## monoclinic zirconium dioxide (P2$_{1}$/c), $\mathrm{C_{O}}$-$\mathrm{C_{O}}$ associate, charge +1, spin 1/2, on the O site with 3 Zr at a mean 2.09 Å and the O site with 3 Zr at a mean 2.09 Å, about C1 symmetry, nucleus: Zr with 5 O at 2.09 to 2.20 Å and 2 C at 2.24 to 2.33 Å, 2.33 Å from the atom with the most spin
HSE results
remark: hardly checked against measurements for such a metal; much of the isotropic part may be the PAW potential's error; the isotropic part is numerically unsure by about 3 MHz; the orbital term is left out, and may be large; the isotropic part lacks core polarization
⁹¹Zr hyperfine interaction tensor eigenvalue closest to zero: -1.69 MHz
zirconium-91 principal hyperfine coupling (intermediate in magnitude): 38.9 MHz
zirconium-91 principal hyperfine coupling (largest in magnitude): 57.1 MHz

## zircon-type ZrSiO$_{4}$, $\mathrm{H_{i}}$-$\mathrm{La_{Zr}}$ associate, charge -1, spin 1/2, about C1 symmetry, nucleus: Zr with 8 O at 2.15 to 2.36 Å, with the most spin
HSE results
remark: hardly checked against measurements for such a metal; this charge is never the stable one; much of the isotropic part may be the PAW potential's error; the isotropic part is numerically unsure by about 3 MHz; the orbital term is left out, and may be large; the isotropic part lacks core polarization
⁹¹Zr hyperfine interaction tensor eigenvalue closest to zero: 128 MHz
zirconium-91 principal hyperfine coupling (intermediate in magnitude): 140 MHz
zirconium-91 principal hyperfine coupling (largest in magnitude): 213 MHz

## HZO (Pc), $\mathrm{Si_{Hf}}$-$\mathrm{C_{O}}$ associate, polar orthorhombic phase, Hf and Zr in alternate (001) planes, charge -1, spin 1/2, on the O site with 2 Hf and 2 Zr at a mean 2.19 Å, about C1 symmetry, nucleus: Zr with 6 O at 2.04 to 2.28 Å and 1 C at 2.33 Å, 2.33 Å from the atom with the most spin
HSE results
remark: this charge is never the stable one; the isotropic part is numerically unsure by about 3 MHz; the isotropic part lacks core polarization
⁹¹Zr hyperfine interaction tensor eigenvalue closest to zero: -20.2 MHz
zirconium-91 principal hyperfine coupling (intermediate in magnitude): -24.1 MHz
zirconium-91 principal hyperfine coupling (largest in magnitude): -42.7 MHz

## baddeleyite-type hafnia, $\mathrm{Zr_{Hf}}$-$\mathrm{Sc_{Hf}}$ associate, charge +1, spin 1, about C1 symmetry, nucleus: Zr with 7 O at 2.04 to 2.28 Å, part of the defect, 4.53 Å from the atom with the most spin
HSE results
remark: the isotropic part is numerically unsure by about 3 MHz; the isotropic part lacks core polarization
⁹¹Zr hyperfine interaction tensor eigenvalue closest to zero: 0.81 MHz
zirconium-91 principal hyperfine coupling (intermediate in magnitude): 1.00 MHz
zirconium-91 principal hyperfine coupling (largest in magnitude): 1.12 MHz

## cubic yttria, $\mathrm{Zr_{Y}}$-$\mathrm{F_{O}}$ associate, charge -1, spin 1/2, on the Y site with 6 O at a mean 2.28 Å, about C1 symmetry, nucleus: Zr with 5 O at 2.07 to 2.44 Å, part of the defect, 3.94 Å from the atom with the most spin
HSE results
remark: hardly checked against measurements for such a metal; the isotropic part is numerically unsure by about 3 MHz; the isotropic part lacks core polarization
⁹¹Zr hyperfine interaction tensor eigenvalue closest to zero: -0.12 MHz
zirconium-91 principal hyperfine coupling (intermediate in magnitude): -0.38 MHz
zirconium-91 principal hyperfine coupling (largest in magnitude): -0.82 MHz